We ran r²SCAN on tetragonal SnAg<sub>2</sub>Pd<sub>5</sub> (space group I4/mmm) and found that its E<sub>f</sub> is -0.3 eV per atom. When Ga2Se5 (space group Cc) is calculated with optB86b-vdW, the E<sub>f</sub> is -0.4 eV per atom. When Be8Ge8As3P12N (space group C2) is calculated with r2SCANh, the E<sub>f</sub> is -0.3 eV per atom. When orthorhombic Pt<sub>5</sub>Ge (space group Cmmm) is calculated with r²SCAN, the E<sub>f</sub> is -0.1 eV per atom. We ran r2SCAN+rVV10 on cubic SnLa<sub>3</sub> (space group Pm-3m) and found that its E<sub>f</sub> is -0.6 eV per atom. We ran r2SCAN+U on triclinic CoCu<sub>15</sub>Lu<sub>16</sub>O<sub>48</sub> (space group P-1) and found that its E<sub>f</sub> is -2.3 eV per atom. When Y2Ni3Rh (space group R-3m) is calculated with r²SCAN, the E<sub>f</sub> is -0.5 eV per atom. When TiGa4C4 (space group P-3m1) is calculated with PBEsol, the E<sub>f</sub> is 0.2 eV per atom. When monoclinic SmSbO<sub>4</sub> (space group P2<sub>1</sub>/c) is calculated with r²SCAN, the E<sub>f</sub> is -2.6 eV per atom. When orthorhombic IrNbGe (space group Pnma) is calculated with r²SCAN, the E<sub>f</sub> is -0.6 eV per atom. We ran r²SCAN on Sn7GeO16 (space group Immm) and found that its E<sub>f</sub> is -1.8 eV per atom. We ran r²SCAN on alpha-SrCN2 (space group Pnma) and found that its E<sub>f</sub> is -1.0 eV per atom. Experiment gives SrCN2 (phase not stated) a formation enthalpy of -72.5 kcal/mol (298 K). When tetragonal NdTl<sub>9</sub>Te<sub>6</sub> (space group I4/m) is calculated with r2SCAN+rVV10, the E<sub>f</sub> is -0.6 eV per atom. We ran r²SCAN on monoclinic SnCdCu<sub>2</sub>SeS<sub>3</sub> (space group Cm) and found that its E<sub>f</sub> is -0.5 eV per atom. When monoclinic CoCd<sub>31</sub>O<sub>16</sub>Te<sub>16</sub> (space group C2) is calculated with r²SCAN, the E<sub>f</sub> is -0.8 eV per atom. When Cu2InAlTe4 (space group I-4) is calculated with HSE06+D3, the E<sub>f</sub> is -0.4 eV per atom. When orthorhombic Al<sub>6</sub>Fe (space group Cmcm) is calculated with revTPSS, the E<sub>f</sub> is -0.2 eV per atom. When monoclinic NpAsTe (space group P2<sub>1</sub>/m) is calculated with r2SCAN+rVV10, the E<sub>f</sub> is -1.1 eV per atom. When Mg15GeSe8S8 (space group Fmm2) is calculated with r2SCANh, the E<sub>f</sub> is -1.5 eV per atom. We ran r2SCAN+rVV10 on triclinic PtCd<sub>7</sub>Hg<sub>8</sub>Te<sub>8</sub>Se<sub>8</sub> (space group P1) and found that its E<sub>f</sub> is -0.3 eV per atom. When wolframite-type WMgO<sub>4</sub> (space group P2/c) is calculated with r2SCAN+rVV10, the E<sub>f</sub> is -2.7 eV per atom. Measurements on WMgO4 (P2/c) find a formation enthalpy of -1535 kJ/mol (monoclinic, 298 K). When Mn24Si8O32BrF15 (space group P1) is calculated with r2SCAN+U, the E<sub>f</sub> is -2.6 eV per atom. When monoclinic Ga<sub>24</sub>GeSi<sub>7</sub>C<sub>8</sub>N<sub>24</sub> (space group Cm) is calculated with r2SCANh, the E<sub>f</sub> is -0.6 eV per atom. When chalcopyrite BeGeP<sub>2</sub> is calculated with r²SCAN, the E<sub>f</sub> is -0.3 eV per atom. When perovskite-type Rh<sub>3</sub>LuB is calculated with PBEsol, the E<sub>f</sub> is -0.8 eV per atom. When ZrNbGa (space group P63/mmc) is calculated with r²SCAN, the E<sub>f</sub> is -0.5 eV per atom. We ran r2SCAN+rVV10 on monoclinic C<sub>2</sub>H<sub>4</sub>B<sub>2</sub>O<sub>2</sub> (space group C2/c) and found that its E<sub>f</sub> is -0.3 eV per atom. When 211 MAX phase AlCr<sub>2</sub>C is calculated with LDA, the E<sub>f</sub> is -0.2 eV per atom. When orthorhombic SrSbF<sub>5</sub> (space group Pbcm) is calculated with r2SCAN+rVV10, the E<sub>f</sub> is -3.3 eV per atom. We ran PBEsol on LiNbO3-type SnZnO<sub>3</sub> (space group R3c) and found that its E<sub>f</sub> is -1.6 eV per atom. We ran PBEsol on hexagonal RuScSi and found that its E<sub>f</sub> is -1.0 eV per atom. When trigonal WTi<sub>2</sub> (space group P-3m1) is calculated with r²SCAN, the E<sub>f</sub> is 0.0 eV per atom.